Compound; Case; Theory; Remark; Result
2H-phase MoSe2 (P63/mmc) with 2% Re-for-Mo substitution (dopant concentration 3.2×10²⁰ cm⁻³); ordered uncharged dopants in a bulk layered crystal, r2SCAN+rVV10-optimized lattice of the undoped material, spin-orbit effects ignored; r²SCAN on r²SCAN+rVV10 geometries; "the same calculation in HSE06 missed its lab check; the sampled k-points may miss some valleys"; "conductivity effective mass of the undoped host with an equal electron concentration in jellium 0.636 m_0; unscreened plasma frequency of the undoped host with the same number of electrons in a jellium background 0.837 eV"
reaction Al(EtCp)Cl* → Al(EtCp)* + Cl* on Al/Ni-terminated NiAl(110); -; rev-vdW-DF2; this method puts whole depositions too far uphill; ΔrE for separately adsorbed species 0.04 eV